First-principles data

| formula | space group | case | theory | volume [Å³ per atom] |
|---|---|---|---|---|
| Ge5Si3 | Pm | +2.4% isotropic strain within the (001) plane | GFN1-xTB (tight binding) | 24.2 |